Calculated properties

DD-RSH-CAM predicts that a Ru interstitial in Ge (germanium) (remark: this charge state isn't settled) has a distance from the Ru atom to its nearest neighbour, Ge (charge +2) of 2.50 Å, a distance from the Ru atom to its nearest neighbour, Ge (charge 0) of 2.46 Å and a distance from the Ru atom to its nearest neighbour, Ge (charge -1) of 2.44 Å.